Simulation summary

Formula; Space group; Method; Remark; Mixing energy relative to Y5C and Y5B in the R-3m structure [meV per atom]
Y10BC; No. 12; SevenNet-l3i5 (machine-learned potential); doubtful: the cell and its end members may not have kept one structure; -10.11